Computed values

a tunnelling model on HSE06 + spin-orbit coupling gives P for Si in the film (site 4, with 6 Ni as neighbours) at a contact of amorphous Ni0.50Si0.50 on Si, sample 2 a log10 of the specific contact resistivity in Ω·cm² of -8.80.
PET-MAD (a learned potential) predicts that B hopping along Si⁰-Ge(for Si¹⁺)-O at a Si(110)/SiO2 interface, model A (entry 77: Si-Si 2.39 Å, Si-O-Si 164°) has a final-state energy relative to the initial state of the hop of -2.17 eV and a migration energy of 1.29 eV.
r2SCAN (on a learned potential's structure, lead ang: 27) predicts that the Ru Σ7(0001) twist GB with a vacancy at its most crowded site has a GB resistance-area product (RA) of 0.6184 fΩ m².
PET-MAD (a learned potential) gives Si migration along the Si⁰–Si²⁺–O path at the Si(001)/SiO2 interface under +2.0% strain (model A, entry 4, Si–Si = 2.37 Å, ∠Si–O–Si = 126°) an energy of formation relative to the atom in the silicon crystal of 3.30 eV and a migration energy of 0.522 eV.